isolated neutral B–As diatomic system, vs. Ecm, classical scattering on the repulsive part of V(r), lowest state found by scalar-relativistic LDA (remark: not checked against measurements) -> transport cross section at 100 eV 2.08 Å², transport cross section at 300 eV 1.12 Å², transport cross section at 1000 eV 0.514 Å², transport cross section at 3000 eV 0.206 Å²
isolated neutral Mg–P diatomic system, vs. Ecm, classical scattering on the repulsive part of V(r), lowest state found by scalar-relativistic Hartree-Fock (remark: not checked against measurements) -> transport cross section at 100 eV 2.65 Å², transport cross section at 300 eV 1.41 Å², transport cross section at 1000 eV 0.640 Å², transport cross section at 3000 eV 0.251 Å²
isolated neutral C–Br diatomic system, vs. Ecm, classical scattering on the repulsive part of V(r), lowest state found by scalar-relativistic CCSD(T) (remark: not checked against measurements) -> transport cross section at 100 eV 2.47 Å², transport cross section at 300 eV 1.37 Å², transport cross section at 1000 eV 0.613 Å², transport cross section at 3000 eV 0.259 Å²
isolated neutral F–Se diatomic system, vs. Ecm, classical scattering on the repulsive part of V(r), lowest state found by scalar-relativistic r2SCAN (remark: not checked against measurements) -> transport cross section at 100 eV 2.58 Å², transport cross section at 300 eV 1.58 Å², transport cross section at 1000 eV 0.753 Å², transport cross section at 3000 eV 0.339 Å²
isolated neutral Sc–Rh diatomic system, vs. Ecm, classical scattering on the repulsive part of V(r), lowest state found by scalar-relativistic CCSD(T) (remark: not checked against measurements) -> transport cross section at 100 eV 3.67 Å², transport cross section at 300 eV 2.38 Å², transport cross section at 1000 eV 1.34 Å², transport cross section at 3000 eV 0.680 Å²
isolated neutral He–Sn diatomic system, vs. Ecm, classical scattering on the repulsive part of V(r), lowest state found by scalar-relativistic PBE0 (remark: not checked against measurements) -> transport cross section at 100 eV 1.78 Å², transport cross section at 300 eV 0.875 Å², transport cross section at 1000 eV 0.357 Å², transport cross section at 3000 eV 0.132 Å²
isolated neutral B–Ge diatomic system, vs. Ecm, classical scattering on the repulsive part of V(r), lowest state found by scalar-relativistic CCSD(T) (remark: not checked against measurements) -> transport cross section at 100 eV 2.07 Å², transport cross section at 300 eV 1.11 Å², transport cross section at 1000 eV 0.502 Å², transport cross section at 3000 eV 0.199 Å²
an isolated pair of neutral Mg and Ba atoms, lowest electronic state found, classical scattering by the repulsive part of the potential, by centre-of-mass energy by scalar-relativistic r2SCAN (remark: not checked against measurements) -> transport cross section at 100 eV 4.38 Å², transport cross section at 300 eV 2.39 Å², transport cross section at 1000 eV 1.19 Å², transport cross section at 3000 eV 0.557 Å²
isolated neutral B–Si diatomic system, vs. Ecm, classical scattering on the repulsive part of V(r), lowest state found by scalar-relativistic PBE0 (remark: not checked against measurements) -> transport cross section at 100 eV 1.72 Å², transport cross section at 300 eV 0.833 Å², transport cross section at 1000 eV 0.335 Å², transport cross section at 3000 eV 0.113 Å²
isolated neutral N–Re diatomic system, vs. Ecm, classical scattering on the repulsive part of V(r), lowest state found by scalar-relativistic ωB97M-V (remark: not checked against measurements) -> transport cross section at 100 eV 2.64 Å², transport cross section at 300 eV 1.66 Å², transport cross section at 1000 eV 0.863 Å², transport cross section at 3000 eV 0.413 Å²
isolated neutral Ag–Hf diatomic system, vs. Ecm, classical scattering on the repulsive part of V(r), lowest state found by scalar-relativistic LDA (remark: not checked against measurements) -> transport cross section at 100 eV 4.98 Å², transport cross section at 300 eV 3.29 Å², transport cross section at 1000 eV 1.95 Å², transport cross section at 3000 eV 1.11 Å²
isolated neutral Cl–Re diatomic system, vs. Ecm, classical scattering on the repulsive part of V(r), lowest state found by scalar-relativistic r2SCAN (remark: not checked against measurements) -> transport cross section at 100 eV 4.09 Å², transport cross section at 300 eV 2.57 Å², transport cross section at 1000 eV 1.38 Å², transport cross section at 3000 eV 0.712 Å²
an isolated pair of neutral Ir atoms, lowest electronic state found, classical scattering by the repulsive part of the potential, by centre-of-mass energy by scalar-relativistic LDA (remark: not checked against measurements) -> transport cross section at 100 eV 5.17 Å², transport cross section at 300 eV 3.62 Å², transport cross section at 1000 eV 2.22 Å², transport cross section at 3000 eV 1.31 Å²
an isolated pair of neutral Ne and Cs atoms, lowest electronic state found, classical scattering by the repulsive part of the potential, by centre-of-mass energy by scalar-relativistic ωB97M-V (remark: not checked against measurements; the basis may hold a barely bound electron too tightly) -> transport cross section at 3000 eV 0.497 Å²
isolated neutral O–Ca diatomic system, vs. Ecm, classical scattering on the repulsive part of V(r), lowest state found by scalar-relativistic r2SCAN (remark: not checked against measurements) -> transport cross section at 100 eV 2.05 Å², transport cross section at 300 eV 1.22 Å², transport cross section at 1000 eV 0.559 Å², transport cross section at 3000 eV 0.223 Å²
isolated neutral Mg–Rh diatomic system, vs. Ecm, classical scattering on the repulsive part of V(r), lowest state found by scalar-relativistic CCSD(T) (remark: not checked against measurements) -> transport cross section at 100 eV 3.51 Å², transport cross section at 300 eV 2.10 Å², transport cross section at 1000 eV 1.04 Å², transport cross section at 3000 eV 0.495 Å²